| Formula | Symmetry | Functional | Enthalpy of formation [eV/atom] |
|---|---|---|---|
| PbFeO(BO<sub>3</sub>) | Pnma, orthorhombic | PBEsol | -1.7 |